{"formula": "Al2As2O7Sr", "sg": "R32", "xc": "hybrid DFT (HSE06)", "total (electronic + ionic) dielectric constant": 6.9}
{"formula": "In2O6SnZn", "sg": "Ibca", "xc": "r²SCANh", "total (electronic + ionic) dielectric constant": 11.3}
{"formula": "CdIn3AsTe4", "sg": "P1", "xc": "r²SCAN+rVV10", "total (electronic + ionic) dielectric constant": 12.3}
{"formula": "BiMg2O2(PO4)", "sg": "Cmcm", "xc": "DFT (r2SCAN)", "total (electronic + ionic) dielectric constant": 15.1}
{"formula": "AlGe3S21Y9", "sg": "R3", "xc": "DFT (r2SCAN)", "total (electronic + ionic) dielectric constant": 15.2}
{"formula": "O9Sc4Sr3", "sg": "R3", "xc": "r²SCAN0", "total (electronic + ionic) dielectric constant": 26.4}
{"formula": "Fe8MnO16Zn3", "sg": "P-4m2", "xc": "r²SCAN+U, with HSE06's ε∞", "total (electronic + ionic) dielectric constant": 15.5}
{"formula": "C2Cl9Gd5", "sg": "P2_1/c", "xc": "r²SCAN, with HSE06's ε∞", "total (electronic + ionic) dielectric constant": 7.1}